Calculated properties

- Zn₂SnO₄ (P₄₁₂₂), with 25% of Sn replaced by Ce (3.1 × 10^21 cm^-3), non-SOC calculation, ordered array of neutral impurities, host at its undoped r2SCAN lattice constants: LAK on r2SCAN geometries (remark: not checked against measurements) theoretical mean energy of the Ce f level in the gap (above the valence band edge) 2.36 eV, theoretical bottom of the Ce f level in the gap (above the valence band edge) 2.35 eV, theoretical top of the Ce f level in the gap (above the valence band edge) 2.37 eV, filling of the Ce f level in the gap 0.0 %, share on Ce of the Ce f level in the gap 99 %